r2SCAN run on Ga₂O₃ in the amorphous state, Ga atom (bonded to 5 O; 2.91 Å from the defect) at an O vacancy with one H 2.9 Å away (charge -1; as H on metal; the missing O was bonded to 3 Ga; the metals nearest to the vacant site are Ga at 1.3 Å, Ga at 1.6 Å, Ga at 2.6 Å, Ga at 3.5 Å and Ga at 3.5 Å) (remark: not checked against measurements; a learned potential made the glass; metals trap two of the electrons; without the cell's charged background, about 0.2 eV higher per unit of positive charge; with the core hole its sign may differ) finished: Ga 1s binding energy shift without final-state effects, relative to the Ga average in the defect-free film = -0.03 eV, Ga 1s binding energy shift without final-state effects, relative to the same atom in the absence of the defect = 0.09 eV